We ran HSE06 on tetragonal Y2O2Te (yttrium oxytelluride) (I4/mmm, tetragonal) and found that its calculated band gap Eg is 1.64 eV.